## Σ5(100) twist GB of Cu with its roomy lattice site vacant
r²SCAN results
GB segregation energy E_seg per defect: -0.747 eV
specific grain-boundary energy: 1.04 J/m2
excess volume: 0.452 Å
area-specific resistance: 0.1868 fΩ m²

## Co Σ5(210) GB with H_i (site 2) + P_Co (tight site)
PET-OMATPES (a learned potential) results
GB segregation energy E_seg per defect: -1.04 eV
specific grain-boundary energy: -0.926 J/m2
excess volume: 0.827 Å

## Cu Σ3(112) GB + O_i (site 3, 2× cell)
r²SCAN results
GB segregation energy E_seg per defect: -0.872 eV
specific grain-boundary energy: 0.232 J/m2
excess volume: 0.453 Å
area-specific resistance: 0.6248 fΩ m²

## a Σ3(112) grain boundary in Mo with S in hole 1 and O in hole 2 and O in hole 3, in a 4-fold cell
PET-MAD (a learned potential) results
GB segregation energy E_seg per defect: -0.764 eV
excess volume: 0.602 Å

## a Σ11(332) grain boundary in Mo with C in hole 3 and C for its roomy atom and O for its tight atom
r2SCAN (our DFT code, relaxing) results
GB segregation energy E_seg per defect: -0.735 eV
excess volume: 1.48 Å
area-specific resistance: 1.682 fΩ m²

## Rh Σ11(113) GB + H (interstitial, site 1)
LDA (Quantum ESPRESSO, on a learned potential's structure) results
GB segregation energy E_seg per defect: -0.205 eV
specific grain-boundary energy: 0.294 J/m2

## Ru (10-11) GB (3× cell) with V_Ru (loose site) + V_Ru (tight site)
PET-MAD (a learned potential) results
GB segregation energy E_seg per defect: -0.0331 eV
specific grain-boundary energy: 2.20 J/m2
excess volume: 0.561 Å

## Σ13(134) GB of Mo (V_Mo at the loosely packed site)
PET-MAD (a learned potential) results
GB segregation energy E_seg per defect: -2.13 eV
specific grain-boundary energy: 2.07 J/m2
excess volume: 0.193 Å

## a (11-22) grain boundary in Ru with C in hole 1
r²SCAN results
GB segregation energy E_seg per defect: -1.01 eV
excess volume: 0.290 Å
area-specific resistance: 0.4211 fΩ m²

## Ir Σ3(112) GB + P_i (site 1, 2× cell)
PET-MAD (a learned potential) results
GB segregation energy E_seg per defect: -0.963 eV
specific grain-boundary energy: 0.418 J/m2
excess volume: 0.479 Å

## Mo Σ3(112) GB + O_i (site 2, 3× cell)
r²SCAN results
GB segregation energy E_seg per defect: -1.67 eV
specific grain-boundary energy: -0.0551 J/m2
excess volume: 0.235 Å
area-specific resistance: 0.8163 fΩ m²

## Σ5(210) GB in Cu with interstitial S at site 1
PET-MAD (a learned potential) results
GB segregation energy E_seg per defect: -1.01 eV
excess volume: 1.27 Å

## Σ19(331) grain boundary in Rh with B for its roomy atom and Si for its tight atom, in a 2-fold cell
PET-MAD (a learned potential) results
GB segregation energy E_seg per defect: -0.148 eV
specific grain-boundary energy: 1.06 J/m2
excess volume: 0.860 Å

## a Σ17(530) grain boundary in W with F in hole 1 and S in hole 3 and its tight atom taken out
PET-MAD (a learned potential) results
GB segregation energy E_seg per defect: -3.27 eV
specific grain-boundary energy: -1.16 J/m2
excess volume: 1.36 Å

## a Σ3 twist (110) grain boundary in Mo with S in hole 2
PET-MAD (a learned potential) results
GB segregation energy E_seg per defect: -0.000781 eV
excess volume: 0.627 Å

## a Σ11(113) grain boundary in Cu with C in hole 1 and C for its roomy atom, in a 2-fold cell
r2SCAN (our DFT code, relaxing) results
GB segregation energy E_seg per defect: -0.866 eV
specific grain-boundary energy: -0.949 J/m2
excess volume: 0.838 Å
area-specific resistance: 0.8591 fΩ m²

## (10-15) ruthenium grain boundary (form 2) containing oxygen impurities in interstitial position 1, on the spacious lattice site and on the compressed lattice site
PET-MAD (a learned potential) results
GB segregation energy E_seg per defect: -1.44 eV
specific grain-boundary energy: -0.364 J/m2
excess volume: 1.29 Å

## Σ13(510) CSL boundary in W containing a roomy-site monovacancy and decorated with Si in interstitial void 1
PET-MAD (a learned potential) results
GB segregation energy E_seg per defect: -1.64 eV
excess volume: 1.22 Å

## Σ3(112) grain boundary in Mo with C in hole 1 and its tight atom taken out
PET-MAD (a learned potential) results
GB segregation energy E_seg per defect: -1.99 eV
excess volume: 0.453 Å

## Σ19(331) grain boundary in Rh, second form, with Si for its tight atom
PET-MAD (a learned potential) results
GB segregation energy E_seg per defect: -1.21 eV
excess volume: 0.819 Å

## Σ7(123) grain boundary in Mo with C in hole 1 and C in hole 3 and S for its tight atom
PET-MAD (a learned potential) results
GB segregation energy E_seg per defect: -1.51 eV
excess volume: 1.17 Å

## Σ11(113) GB in Ir with two H interstitials (sites 1 and 2)
PET-MAD (a learned potential, grain ang: 18, relaxed ang: 12) results
GB segregation energy E_seg per defect: -0.328 eV
specific grain-boundary energy: -0.391 J/m2
excess volume: 0.543 Å

## (10-11) ruthenium grain boundary decorated with carbon in interstice 1 and oxygen in interstice 3
PET-MAD (a learned potential) results
GB segregation energy E_seg per defect: -0.631 eV
specific grain-boundary energy: -1.14 J/m2
excess volume: 1.23 Å

## Ir Σ11(113) grain boundary with H at interstitial sites 1 and 2 and Si substituted at the tight site
r2SCAN (VASP, on a learned potential's structure, coarse mesh) results
GB segregation energy E_seg per defect: -0.327 eV
specific grain-boundary energy: -0.649 J/m2

## Cu Σ5(210) GB with interstitial C (site 2) and substitutional S (large-volume site)
r2SCAN (our DFT code, on a learned potential's structure, mesh ang: 32) results
GB segregation energy E_seg per defect: -0.383 eV
specific grain-boundary energy: 0.146 J/m2

## a Σ3(111) grain boundary in Ir with N in hole 1
PET-MAD (a learned potential) results
GB segregation energy E_seg per defect: -0.87 eV
excess volume: 1.09 Å

## a Σ13(510) grain boundary in W with B in hole 1 and P for its roomy atom
r²SCAN results
GB segregation energy E_seg per defect: -2.21 eV
excess volume: 1.16 Å
area-specific resistance: 1.056 fΩ m²

## Ru (10-13) grain boundary with interstitial C at site 1 and substitutional S at the loose site
PET-MAD (a learned potential) results
GB segregation energy E_seg per defect: -0.602 eV
specific grain-boundary energy: -0.243 J/m2
excess volume: 1.09 Å

## Σ17(530) grain boundary in W with B in hole 1, in a 2-fold cell
PET-MAD (a learned potential) results
GB segregation energy E_seg per defect: -3.36 eV
specific grain-boundary energy: 1.54 J/m2
excess volume: 0.331 Å

## a Σ5(310) grain boundary in Cu with O in hole 1 and C for its roomy atom
PET-MAD (a learned potential) results
GB segregation energy E_seg per defect: -0.397 eV
specific grain-boundary energy: 0.315 J/m2
excess volume: 1.24 Å

## a Σ11(113) grain boundary in Rh with B in hole 1 and H in hole 2
PET-MAD (a learned potential) results
GB segregation energy E_seg per defect: -0.408 eV
specific grain-boundary energy: -0.661 J/m2
excess volume: 0.678 Å

## a Σ11(113) grain boundary in Ir with H in hole 2 and P for its tight atom
r2SCAN (VASP, on a learned potential's structure, coarse mesh) results
GB segregation energy E_seg per defect: -0.794 eV
specific grain-boundary energy: -1.44 J/m2